First-principles data

formula	case	functional	remark	result
Sn-doped InP (F-43m, 6.25% of P sites substituted, 1.2×10²¹ cm⁻³)	periodic array of neutral dopants, at the undoped r2SCAN+rVV10 lattice, no spin-orbit coupling	TASK on r2SCAN geometries	not checked against measurements; its carriers are neither clearly free nor bound	energy shift of the bottom of the conduction band on doping, with the cores of the host atoms lined up 0.132 eV; unfolded weight at the conduction band edge Ec 90 %; projection of the CBM state onto Sn 1.2 %
R3m InGaZnO₄ with 25% of the Zn atoms replaced by Sb (3.1×10²¹ cm⁻³)	crystal with Ga and Zn in separate layers, periodic array of neutral dopants, at the undoped r2SCAN lattice, site symmetry 1, no spin-orbit coupling	HSE06 on r2SCAN geometries	not checked against measurements; the host is distorted throughout the cell; another form is close in energy, and other methods may prefer it	energy shift of the bottom of the conduction band on doping, with the cores of the host atoms lined up 0.484 eV; unfolded weight at the conduction band edge Ec 62 %; projection of the CBM state onto Sb 13 %
bulk ZnSe (F-43m) in which 3.12% of the zinc sites are occupied by copper (impurity density 6.9×10²⁰ cm⁻³)	periodic array of neutral dopants, at the undoped r2SCAN lattice, no spin-orbit coupling	LAK on r2SCAN geometries	not checked against measurements; its carriers are neither clearly free nor bound	energy shift of the bottom of the conduction band on doping, with the cores of the host atoms lined up 0.037 eV; unfolded weight at the conduction band edge Ec 100 %; projection of the CBM state onto Cu 0.9 %; conduction band edge spin splitting (minority minus majority) 0.007 eV
AlAs (F-43m) with Cd on 1.56% of the Al sites (3.4×10²⁰ cm⁻³)	periodic array of neutral dopants, at the undoped r2SCAN lattice, no spin-orbit coupling	TASK on r2SCAN geometries	not checked against measurements; its carriers are neither clearly free nor bound	energy shift of the bottom of the conduction band on doping, with the cores of the host atoms lined up 0.028 eV; unfolded weight at the conduction band edge Ec 99 %; projection of the CBM state onto Cd 0.7 %